Computed values

formula  space group  functional  heat of formation [eV atom⁻¹]
Ta₂CrB₂  P4/mbm, tetragonal  r2SCAN meta-GGA  -0.7